formula  case  functional  remark  N 1s core ionization energy (relative to the vacuum level of the surface with no adsorbate, calibrated using one experimental peak) [eV]
aminated (001) surface of monoclinic HfO2 with 3.8 bridging NH2 and 3.8 bridging OH groups per nm²  surface N atom (bonded to 2 H and Hf, and to F of the adsorbate; 1.1 Å above the adsorbate-free surface's top heavy atom) beside reacted F2 (split into F (on N) and F (on Hf)), coverage 0.95 per nm²  r2SCAN ΔSCF on r2SCAN+rVV10 geometries  its lab check passed, but had no case like this; the surface is metastable, as it has a lower form; other products may be lower; less sure, as electrons probably drifted into a level that the hole pulls down  406.88